Computed values

* α-cristobalite SiO2(101) with 4.9 single silanols per nm², band of the antisymmetric Mo-Cl stretch of Cl bonded to Mo (one mode per cell) at the reacting site after the step O-MoCl4* + H2O → O-MoCl3(OH)* + HCl (earlier: MoCl5 binds at O-H and loses Cl as HCl), 1.6 nm² cell: rev-vdW-DF2 (remark: such values missed their lab check in r2SCAN+rVV10; the product may have lower forms; less sure, as it couples to atoms that were held) harmonic vibrational frequency 378 1/cm
* Si(100)-(2×1), with one OH and one H on each dimer, and every OH on the same side of the row, band of the rock of CH3 bonded to C (mixed with the N-C stretch of CH2 bonded to C and N; the 2nd highest in wavenumber of 3 such; 3 modes per cell) at the reacting site after the step O-H* + Hf(NEtMe)4 → O-Hf(NEtMe)3* + HNEtMe, 1.2 nm² cell: r2SCAN+rVV10 (remark: the product may have lower forms) harmonic band position averaged over modes with intensities as weights 890 1/cm, harmonic wavenumber with deuterium substituted for hydrogen 734 1/cm